DFT results

* Re (P6_3/mmc), Bi on Re's site at the I2 stacking fault on (0001): DFT (r2SCAN) (remark: this method missed its lab check; the reference site may not be converged) Δγ per 1% of sites (dilute random solution estimate) -3.6 mJ/m²
* Ag (Fm-3m), S on Ag's site at the coherent twin boundary on (111): r2SCAN (VASP) (remark: this method missed its lab check) Δγ per 1% of sites (dilute random solution estimate) -1.7 mJ/m²